Computed values

At the r²SCAN on r²SCAN+rVV10 geometries level, a Ba-site vacancy defect within a 180° ferroelectric domain wall lying in the (100) plane of tetragonal BaTiO3 (a and b constrained to SrTiO3 substrate values, total defect charge q = -2, defect at x, y, z = (0, 0, 0) in the non-polar parent phase cell, one per 65 Å² of wall area, no bowing or kinks during wall motion) (remark: not checked against measurements; uncorrected for its images' field, which can attract the wall) shows an Ea for the wall step through the defect, easier direction of 0.384 eV, an Eb (wall step through the defect, harder direction) of 0.399 eV, an overall activation energy for the domain wall to cross the defect, easier direction of 0.399 eV and an overall energy barrier for the domain wall to pass the defect, harder direction of 0.399 eV.

At the LDA on r²SCAN+rVV10 geometries level, Zr dopant on the Hf site at the 180° (100) domain wall in orthorhombic Pca2_1 Hf0.5Zr0.5O2 (with the tetragonal pattern reversed and the polar layers in register, cations ordered in planes that alternate along c, charge 0, defect at (0, 0, 0) of the non-polar parent's cell, one defect per 51 Å² of wall, wall moving with oxygen crossing the cation plane) (remark: not checked against measurements) shows an Ea for the wall step through the defect, easier direction of 0.089 eV, an Eb (wall step through the defect, harder direction) of 0.104 eV, an overall activation energy for the domain wall to cross the defect, easier direction of 0.165 eV, an overall energy barrier for the domain wall to pass the defect, harder direction of 0.171 eV and an Eb of the pristine domain wall (same wall area) of 0.138 eV.

According to r²SCAN on r²SCAN+rVV10 geometries, La dopant on the Hf site at the 180° (010) domain wall in orthorhombic Pca2_1 HfO2 (tetragonal mode in phase across the wall, in-register polar layers, -1 charge state, defect position (0, 0, 0) in nonpolar parent cell units, one defect every 53 Å² of wall, non-crossing wall motion (O within its cation tetrahedron)) (remark: not checked against measurements; uncorrected for its images' field, which can attract the wall) has an Ea for the wall step through the defect, easier direction of 0.075 eV, an Eb (wall step through the defect, harder direction) of 0.456 eV, an overall activation energy for the domain wall to cross the defect, easier direction of 0.528 eV and an overall energy barrier for the domain wall to pass the defect, harder direction of 0.651 eV.

According to r²SCAN on r²SCAN+rVV10 geometries, a complex of one aluminum vacancy and one oxygen atom substituting for nitrogen at the (11-20)-oriented 180° domain wall of wurtzite AlN (armchair inversion DW, two-site defect carrying charge -2 at (0.333, 0.667, 0) and (0.333, 0.667, -0.5) in the high-symmetry nonpolar cell, 1 per 107 Å² of DW, motion in the flat-wall approximation) (remark: not checked against measurements; the defect partly reverses its neighbours; uncorrected for its images' field, which can attract the wall) has an Ea for the wall step through the defect, easier direction of 0.924 eV, an Eb (wall step through the defect, harder direction) of 1.276 eV, an overall activation energy for the domain wall to cross the defect, easier direction of 2.297 eV and an overall energy barrier for the domain wall to pass the defect, harder direction of 3.138 eV.

According to PBEsol on r²SCAN+rVV10 geometries, V_O at the 180° domain wall parallel to (100) in the polar orthorhombic Pca2₁ phase of HfO2 (tetragonal motif maintained across the boundary, polar layers not offset, defect with charge +2 at (0.25, 0.25, 0.25) in the paraelectric parent cell, O site in 4-fold coordination, 51 Å² of boundary per defect, boundary motion via O ions shifting inside their own cation tetrahedra) (remark: not checked against measurements; the fixed cell favours places midway through a step; depends on the cell's width; uncorrected for its images' field, which can attract the wall) has an Ea for the wall step through the defect, easier direction of 0.036 eV, an Eb (wall step through the defect, harder direction) of 0.239 eV, an overall activation energy for the domain wall to cross the defect, easier direction of 0.595 eV and an overall energy barrier for the domain wall to pass the defect, harder direction of 0.608 eV.

According to r²SCAN on r²SCAN+rVV10 geometries, Nd replacing a host Li atom at the 180° domain wall lying in the (11-20) plane of ferroelectric LiNbO3 (R3c) (Y wall, defect charged +2, at (0.25, 0.25, 0.25) of the rhombohedral cell of the unpolarized parent, 82 Å² of wall for each defect) (remark: not checked against measurements; uncorrected for its images' field, which can attract the wall) has an Ea for the wall step through the defect, easier direction of 0.022 eV, an Eb (wall step through the defect, harder direction) of 0.052 eV, an overall activation energy for the domain wall to cross the defect, easier direction of 0.280 eV and an overall energy barrier for the domain wall to pass the defect, harder direction of 0.281 eV.

At the r²SCAN+rVV10 level, Ge in place of Al at the 180° domain wall on (11-20) in wurtzite AlN (the armchair inversion boundary, charge +1, one defect per 107 Å² of wall, wall moving held flat) (remark: not checked against measurements; uncorrected for its images' field, which can attract the wall) shows an Ea for the wall step through the defect, easier direction of 2.264 eV, an Eb (wall step through the defect, harder direction) of 2.264 eV, an overall activation energy for the domain wall to cross the defect, easier direction of 2.347 eV and an overall energy barrier for the domain wall to pass the defect, harder direction of 2.347 eV.